First-principles data

Compound & Space group & System & Method & Result \\
\hline
Rh₅BeAl₄ & P4/mmm & - & DFT (r2SCAN) & modulus of rigidity 120 GPa; elastic modulus 303 GPa \\
Zr₃MnRuAlO & F4̄3m & double counting: fixed, bands: pbesol, kelvin: 600 & PBEsol+DMFT at 600 K with a fixed double counting, paramagnetic & DMFT-calculated electronic gap of the paramagnet 0.0 eV; long-lived local magnetic moment (DMFT) 2.04 Bohr magnetons; instantaneous local moment (DFT+DMFT) 2.8 Bohr magnetons \\
MgNiGe₃As₄ & P2₁ & - & r2SCAN+rVV10 & atomic volume 20.9 Å³/atom \\
SnTeS₄ & P3̄m1 & - & hybrid DFT (HSE06) & calculated smallest valence-to-conduction band separation at the same k-point 1.36 eV \\
RaRhCuH₆ & P2₁3 & - & DFT (r2SCAN) & atomic volume 11.9 Å³/atom \\
Ta3W & P4/mmm & (110) surface & DFT (r2SCAN) & vacuum work function 4.83 eV \\
NiAlSb & P4/nmm & - & r2SCAN+rVV10 & formation energy -0.21 eV atom⁻¹ \\
CdOI₂ & P1̄ & - & r2SCAN+rVV10 & ρ 5.56 g cm⁻³; energy relative to competing phases 37 meV/atom; E_coh per atom 2.42 eV atom⁻¹ \\